Compound, Symmetry, Method, Remark, Net moment [μB per atom]
RuBi2ScO6, "R3, #146", DFT (PBEsol), -, 0.10
MgMnSeTe, Pmm2, DFT (PBEsol), not the ground state, 1.25
CsMnAs, P4/nmm, r2SCAN meta-GGA, -, 0.00
cubic perovskite KMnF3, Pm-3m, BLYP, -, 0.00